r2SCAN+rVV10 run on Si(100)-(2×1), with one H on each dimer atom, surface Si atom (bonded to H and 3 Si; 1.3 Å below the adsorbate-free surface's top heavy atom) beside reacted NF3 (split into FN (on Si) and 2 × F (on Si)), coverage 0.85 per nm² (remark: other products may be lower) finished: Si–H bond length = 1.47 Å, min. Si-Si bond distance = 2.33 Å, max. Si-Si bond distance = 2.35 Å